Simulation summary

Sc2Mn2Ni15 [R-3m]
functional: r2SCAN
Ni–Ni nearest-neighbor distance: 2.34 Å
closest Mn–Ni contact distance: 2.47 Å
closest Sc–Ni contact distance: 2.85 Å

C3H7ClN6 [C2/m]
functional: r2SCAN+rVV10
closest H–N contact distance: 1.01 Å
closest C–N contact distance: 1.32 Å
closest H–Cl contact distance: 2.18 Å

ordered Cs0.5K0.5TiBr4 [P-1]
functional: r2SCAN+U+rVV10
closest Ti–Br contact distance: 2.43 Å
closest K–Br contact distance: 3.25 Å
closest Cs–Br contact distance: 3.74 Å

Pd2Zn [Pnma]
functional: r2SCAN
closest Pd–Zn contact distance: 2.57 Å

Er2Zn(SO4)2(TeO3)2 [P-1]
functional: r2SCAN
closest S–O contact distance: 1.47 Å
closest Te–O contact distance: 1.88 Å
closest Zn–O contact distance: 2.02 Å
closest Er–O contact distance: 2.22 Å

C5H3Br2N [Pnma]
functional: r2SCAN+rVV10
closest C–H contact distance: 1.08 Å
closest C–N contact distance: 1.31 Å
C–C nearest-neighbor distance: 1.39 Å
closest C–Br contact distance: 1.89 Å

Rb3PaGe2O8 [P-3m1]
functional: r2SCAN
closest Ge–O contact distance: 1.69 Å
closest Pa–O contact distance: 2.17 Å
closest Rb–O contact distance: 2.62 Å

CsKCdF4 [I4mm]
functional: r2SCAN
closest Cd–F contact distance: 2.19 Å
closest Cs–F contact distance: 2.76 Å
closest K–F contact distance: 2.82 Å

Sr6Bi2PS [P21/c]
functional: r2SCAN+rVV10
closest Sr–P contact distance: 2.92 Å
closest Sr–S contact distance: 2.94 Å
closest Sr–Bi contact distance: 3.37 Å

CoInGa2 [Cmcm]
functional: r2SCAN
closest Co–Ga contact distance: 2.49 Å
closest Co–In contact distance: 2.58 Å

Mn2Pt5Si [Pbam]
functional: r2SCAN
closest Pt–Si contact distance: 2.50 Å
closest Mn–Pt contact distance: 2.66 Å

C6H10CuN2O6S [P-1]
functional: r2SCAN+rVV10
closest N–H contact distance: 1.03 Å
closest H–C contact distance: 1.09 Å
closest C–O contact distance: 1.25 Å
closest N–C contact distance: 1.31 Å
closest C–S contact distance: 1.74 Å
closest Cu–O contact distance: 1.97 Å

BaCuHgF6 [C2]
functional: r2SCAN+U
closest Cu–F contact distance: 1.89 Å
closest Hg–F contact distance: 2.19 Å
closest Ba–F contact distance: 2.57 Å

Ag3PtI2Cl6 [C2/m]
functional: r2SCAN+rVV10
closest Pt–Cl contact distance: 2.33 Å
closest Ag–I contact distance: 2.77 Å
closest Ag–Cl contact distance: 2.78 Å

CsAg2TaS4 [Ama2]
functional: r2SCAN+rVV10
closest Ta–S contact distance: 2.27 Å
closest Ag–S contact distance: 2.50 Å
closest Cs–S contact distance: 3.52 Å

Na4CeIn3S8 [R-3m]
functional: r2SCAN
closest In–S contact distance: 2.67 Å
closest Na–S contact distance: 2.80 Å
closest Ce–S contact distance: 2.81 Å

MnAlCl5 [C2/c]
functional: r2SCAN+U+rVV10
closest Al–Cl contact distance: 2.15 Å
closest Mn–Cl contact distance: 2.43 Å

MgAg4Al2 [R-3m]
functional: r2SCAN
closest Ag–Al contact distance: 2.62 Å
closest Mg–Ag contact distance: 2.76 Å

Zr3V2Ga6 [Pmmn]
functional: r2SCAN
closest V–Ga contact distance: 2.58 Å
Ga–Ga nearest-neighbor distance: 2.61 Å
closest Zr–Ga contact distance: 2.78 Å

Ba2RhPtGa [P4/nmm]
functional: r2SCAN
closest Rh–Ga contact distance: 2.49 Å
closest Ba–Pt contact distance: 3.11 Å

Bi2SnSe4 [R-3m]
functional: r2SCAN+rVV10
closest Bi–Se contact distance: 2.85 Å
closest Sn–Se contact distance: 2.98 Å

Ba8RhIn2 [C2/m]
functional: r2SCAN
closest Ba–Rh contact distance: 3.05 Å
closest Ba–In contact distance: 3.52 Å

LiLaSnTe3 [P21/m]
functional: r2SCAN+rVV10
closest Li–Te contact distance: 2.76 Å
closest Sn–Te contact distance: 3.05 Å
closest La–Te contact distance: 3.28 Å

EuCdP2O7 [P-1]
functional: r2SCAN
closest P–O contact distance: 1.50 Å
closest Cd–O contact distance: 2.24 Å
closest Eu–O contact distance: 2.48 Å

PbPaBr6 [R-3]
functional: r2SCAN+rVV10
closest Pa–Br contact distance: 2.80 Å
closest Pb–Br contact distance: 3.02 Å

Sc2Rh5Ga [Pbam]
functional: r2SCAN
closest Rh–Ga contact distance: 2.56 Å
closest Sc–Rh contact distance: 2.71 Å

V12RhSi3 [Pmmm]
functional: r2SCAN
V–V nearest-neighbor distance: 2.26 Å
closest V–Si contact distance: 2.59 Å
closest V–Rh contact distance: 2.60 Å

NiRh5S8 [F-43m]
functional: r2SCAN
closest Ni–S contact distance: 2.19 Å
closest Rh–S contact distance: 2.25 Å

Zr6MoPd [I4/mmm]
functional: r2SCAN
closest Zr–Mo contact distance: 2.87 Å
closest Zr–Pd contact distance: 2.87 Å
Zr–Zr nearest-neighbor distance: 3.08 Å

K3ErY2Se6 [C2/m]
functional: r2SCAN+rVV10
closest Er–Se contact distance: 2.85 Å
closest Y–Se contact distance: 2.88 Å
closest K–Se contact distance: 3.26 Å

Na2AgCeCl8 [P-1]
functional: r2SCAN+rVV10
closest Ag–Cl contact distance: 2.42 Å
closest Ce–Cl contact distance: 2.59 Å
closest Na–Cl contact distance: 2.71 Å

CuMnCrO4 [Imma]
functional: r2SCAN+U
closest Mn–O contact distance: 1.94 Å
closest Cu–O contact distance: 1.97 Å
closest Cr–O contact distance: 1.99 Å